First-principles data

[PBEsol] Na2H8AsPO10 (space group Pm): V/N = 9.9 A^3/atom
[MACE-MPA-0 (machine-learned potential)] MnFeCo2 (space group Imm2): V/N = 11.6 A^3/atom
[LDA] Ca2TiGeN4 (space group I-4): V/N = 13.3 A^3/atom
[PET-OMat-S (machine-learned potential)] ordered Mg0.5Cd0.5Se (space group Pmn2_1): V/N = 28.4 A^3/atom